{"compound": "TiV2Cr", "space_group": "P4/mmm", "system": "(110) surface, 4.1 Å film", "method": "r2SCAN meta-GGA", "work function [eV]": 4.49}
{"compound": "WRu3Al2", "space_group": "P4/mmm, no. 123", "system": "(101) face, thickness t = 11.4 Å", "method": "DFT-LDA", "work function [eV]": 4.19}
{"compound": "TaNbN", "space_group": "P21/m, no. 11", "system": "(010) face, thickness t = 6.2 Å", "method": "GGA-PBEsol", "surface energy [J m-2]": 3.02}
{"compound": "Sr2O5I", "space_group": "C2, no. 5", "method": "vdW-DF-cx", "electronic DOS in a window of about ±0.2 eV centered on the Fermi energy [states/eV per atom]": 0.439}